DFT results

At the WC level, Al1 C3 Ru1 Ti5 (R3m, #160) (uniaxially strained by +3% along [0001]) shows a DOS near E_F (about ±0.2 eV) of 0.460 states/eV per atom. According to LDA, Co5Cu (P-62m) (+1.2% uniaxial strain along [1-100]) has a DOS near E_F (about ±0.2 eV) of 0.824 states/eV per atom, a spin polarization near the Fermi level of -59.53 % and a maximum spin magnetic moment on a single atom of 1.542 Bohr magnetons. According to PBEsol, SrPtSb (P-6m2) (+1.5% biaxial strain in the (0001) plane, other dimensions held) has a DOS near E_F (about ±0.2 eV) of 0.484 states/eV per atom, a mean carrier speed at the Fermi energy of 6.103 10⁵ m/s, an E(ε) − E(0) of 8.433 meV/atom and a mean biaxial stress (tension positive) of 3.321 GPa. According to PW91, Y2PtZn (P4/mmm) (+1% biaxial strain in the (001) plane) has a DOS near E_F (about ±0.2 eV) of 0.599 states/eV per atom and a mean carrier speed at the Fermi energy of 4.780 10⁵ m/s. According to AM05, SnSi2 (I4/mmm) (-1.5% biaxial strain in the (110) plane) has a DOS near E_F (about ±0.2 eV) of 0.454 states/eV per atom and a mean carrier speed at the Fermi energy of 12.89 10⁵ m/s. According to PBEsol, Si4 W3 Zr1 (Pmm2, #25) has a DOS near E_F (about ±0.2 eV) of 0.424 states/eV per atom. According to RPBE, Al2 In2 O3 S3 (R3, #146) (at a pressure of 10 GPa) has a DOS near E_F (about ±0.2 eV) of 0.157 states/eV per atom. At the PBE level, Nb1 O3 Sr1 (Imma, #74) shows a DOS near E_F (about ±0.2 eV) of 0.258 states/eV per atom. According to r2SCAN+rVV10, Ag3 Pt1 Sn4 (P2/m, #10) has a DOS near E_F (about ±0.2 eV) of 0.343 states/eV per atom. At the PBEsol level, Al2 Co1 Ni1 (P4/mmm, #123) (+3% (001) biaxial strain, out-of-plane dimension fixed) shows a DOS near E_F (about ±0.2 eV) of 0.506 states/eV per atom, a mean carrier speed at the Fermi energy of 4.538 10⁵ m/s, a spin polarization near the Fermi level of 12.88 %, a maximum spin magnetic moment on a single atom of 0.500 Bohr magnetons and a mean biaxial stress (tension positive) of 8.916 GPa. According to PBEsol, TaNbN2 (P-6m2) (+4.5% uniaxial strain along [11-20]) has a DOS near E_F (about ±0.2 eV) of 0.074 states/eV per atom, an E(ε) − E(0) of 33.34 meV/atom and a uniaxial stress (+ tensile, − compressive) of 21.81 GPa. According to r2SCAN+rVV10, Ge1 Si3 Sn2 (Imm2, #44) (uniaxially strained by +1.5% along [010]) has a DOS near E_F (about ±0.2 eV) of 0.059 states/eV per atom.